{"formula": "C54 TiSi2 with Cl substituted on Ti sites at the (113) twin boundary", "case": "one solute atom per 0.72 nm², Miller indices for the setting with short a, intermediate b and long c", "xc": "r2SCAN", "remark": "not checked against measurements; the solute relaxes over 1 Å off that site", "E_seg,min (from a substitutional site in bulk TiSi2, negative if bound) [eV]": -3.09}
{"formula": "C substituting for Si at the coincidence interface of C54 TiSi2(001) with Si-terminated 3C-SiC(111)", "case": "1 solute per 0.59 nm², 3:7 surface-cell coincidence, twist 10.7°, SiC strain 1.6% and 1%, axes set so that a < b < c", "xc": "r2SCAN", "remark": "not checked against measurements; an idealized interface, with no sites tried inside the SiC; the solute relaxes over 1 Å off that site", "E_seg,min (from a substitutional site in bulk TiSi2, negative if bound) [eV]": -2.66}
{"formula": "B substituting for Si at the coincidence interface of C54 TiSi2(001) with Ti-terminated TiN(111)", "case": "substituting on the most open Si site, one solute atom per 1.38 nm², matched at 7:19 surface cells, rotated by 4.2°, TiN strained by -3.1% and -3.6%, with a the shortest axis and c the longest", "xc": "r2SCAN", "remark": "not checked against measurements; an idealized interface, with no sites tried inside the TiN; the host has moments that may be an artifact; the interface was relaxed in a higher electronic state; the solute relaxes over 1 Å off that site", "solute binding energy relative to a substitutional site in bulk TiSi2, negative if bound [eV]": -0.36}
{"formula": "C substituting for Si at the coherent interface of C54 TiSi2(001) with O-terminated α-quartz SiO2(0001)", "case": "one solute atom per 0.59 nm², matched at 1:1 surface cells, rotated by 0.1°, SiO2 strained by -2.9% and -3.4%, with a the shortest axis and c the longest", "xc": "r2SCAN", "remark": "not checked against measurements; an idealized interface, with no sites tried inside the SiO2; the solute relaxes over 1 Å off that site", "E_seg,min (from a substitutional site in bulk TiSi2, negative if bound) [eV]": -2.96}
{"formula": "P substituting for Si at the coincidence interface of C54 TiSi2(001) with Ru(0001)", "case": "1 solute atom per 0.79 nm², 1:3 surface cell match, 29.9° rotation, Ru strained by 2% and 1.4%, a < b < c setting", "xc": "RPBE", "remark": "not checked against measurements; an idealized interface, with no sites tried inside the Ru", "E_seg,min (from a substitutional site in bulk TiSi2, negative if bound) [eV]": -0.07}